DFT results

A Cd-site vacancy neighboring a Te-site vacancy (V_Cd–V_Te) in cubic cadmium telluride (charge 0, atom: Cd with 3 Te at 2.76 to 2.78 Å, 3.5 Å from the defect) was studied in r²SCAN ΔSCF (remark: such values missed their lab check, which had only other elements), where its Cd 3d core-level shift relative to the perfect crystal equals 0.53 eV, its initial-state contribution to the Cd 3d core-level shift relative to the perfect crystal equals 0.45 eV and its ΔE_B(Cd 3d) due to final-state effects (vs. the pristine host) equals 0.08 eV.
Within optB88-vdW//rev-vdW-DF2, bond cleavage in CH₃OH* yielding CH₃O* and H* on the (101̄5) facet of Ru after preadsorption of 1.8 C5H4Et per nm² (supercell area of 1.69 nm²) (remark: the same calculation in rev-vdW-DF2 missed its lab check on clean surfaces' barriers) is found to have a transition-state energy relative to the adsorbed reactant of 0.52 eV and a reverse reaction barrier with respect to separately adsorbed products of 1.50 eV.
boron arsenide (BAs) in F4̄3m (under (001)[110] shear, all other stress components relaxed) was studied in r²SCAN, where its stored elastic energy under 28% shear deformation equals 436.1 meV/atom.
Within r²SCAN, an O atom (bonded to 1 In and 2 Ga; 3.94 Å from the defect) at interstitial H (charge -1; as a hydroxyl; nearest metals Ga at 2.6 Å, In at 2.7 Å, In at 2.7 Å, In at 2.8 Å and Ga at 3.0 Å) in amorphous indium gallium oxide with an atomic In:Ga ratio of 2:1 (remark: such values missed their lab check; a learned potential made the glass; it may ionize in a larger cell; metals trap two of the electrons, and in HSE06 such forms are almost never as stable as charge +1) is found to have a ¹⁷O quadrupolar coupling constant C_Q of 3.30 MHz and a quadrupolar asymmetry of 0.56.
Vacancy-mediated Ir diffusion in aluminum (Al) in Fm3̄m (replacing aluminum, with an aluminum-site vacancy as its partner) was studied in r²SCAN (remark: this method missed its lab check on differences between solutes), where its intrinsic diffusion activation energy (equilibrium vacancies) equals 2.45 eV and its diffusion activation energy at constant vacancy concentration equals 1.71 eV.
Within dielectric-dependent range-separated hybrid r²SCAN, a vacancy of Mo beside O on Se's site in free-standing monolayer 2H-MoSe2 (remark: such values missed their lab check) is found to have a (-1/-2) thermodynamic transition level above the valence band edge of 2.20 eV, a (-1/-2) thermodynamic transition level below the conduction band edge of 0.23 eV and an ε(-1/-2) vs. vacuum of -3.78 eV.
Within HSE, O interstitial near the interface between Al₂O₃ and As-terminated In₀.₅Ga₀.₅As(001) (0.4 Å into the In0.5Ga0.5As from interface 1, the upper As-terminated (001) face of In0.5Ga0.5As against Al2O3, bonded to 3 Al at charge 0, bonded to 3 Al at charge -2) (remark: one site in one model; one charge is only metastable; the defect moves or rebonds away from this site; its depth differs with its charge; this method missed its lab check; includes rebonding) is found to have a mass-weighted displacement ΔQ between charge states 0 and -1 of 18.8 amu^½ Å.
Within r²SCAN + T-matrix and Boltzmann transport, a substitutional Sr dopant (Sr_Ge) in diamond-cubic germanium in Fd3̄m (charge state -2, off-site Sr (interstitial–vacancy-like), free-carrier scattering neglected, defect concentration 1×10²⁰ cm⁻³) (remark: this method missed its lab check on dopants that give free carriers; rough, as an atom is too loosely held to be harmonic) is found to have an average rate of phonon scattering by defects at 0.5 THz of 0.40 ns⁻¹, an average rate of phonon scattering by defects at 1 THz of 27 ns⁻¹, an average rate of phonon scattering by defects at 1.5 THz of 65 ns⁻¹, an average rate of phonon scattering by defects at 2 THz of 140 ns⁻¹, an average rate of phonon scattering by defects at 3 THz of 110 ns⁻¹ and an average rate of phonon scattering by defects at 4 THz of 63 ns⁻¹.